Crystal, Functional, Nearest-neighbor Cu-Cu distance (shortest) [Å]
Σ11 (110) twist grain boundary in fcc Cu, DFT (r2SCAN), 2.32